Crystal & Symmetry & Method & avg. Im ε_inter for λ from 800 to 2500 nm \\
\hline
orthorhombic YAgAu & No. 63 & r2SCAN & 13 \\
hexagonal Y₃PdAl₃Ge₂ & No. 189 & r2SCAN & 18 \\
hexagonal ScAu₂Al & No. 194 & r2SCAN & 26 \\
orthorhombic Ti₃IrN & No. 74 & r2SCAN & 35 \\
tetragonal SrMgInSn₂ & No. 119 & r2SCAN & 19 \\
hexagonal Zr₂NbB₆ & No. 191 & r2SCAN & 25 \\
rhombohedral Y₂RhIr₃ & No. 166 & r2SCAN & 61 \\
rhombohedral MgTiNi₂Sn₂ & No. 160 & r2SCAN & 23 \\